{"compound": "MnFe2Ni5", "space_group": "Cmmm", "method": "PBE", "DOS near EF (about ±0.4 eV) [states/eV per atom]": 0.981, "spin polarization near the Fermi level [%]": -19.07, "largest atomic spin magnetic moment [μ_B]": 2.750}
{"compound": "LaRuSi (lanthanum ruthenium silicide)", "space_group": "P4/nmm, tetragonal", "system": "neutral vacant La site, simulation box of 24 atoms", "method": "PBE", "DOS near EF (about ±0.4 eV) [states/eV per atom]": 0.666}